Computed values

At the r2SCAN level, ScTaRh2Bi2 [Pmn21] shows an energy above the convex hull of 3 meV per atom, an E_coh of 5.17 eV atom⁻¹, a ρ of 11.1 g/cm³ and a formation energy per atom including spin-orbit coupling of -0.548 eV atom⁻¹.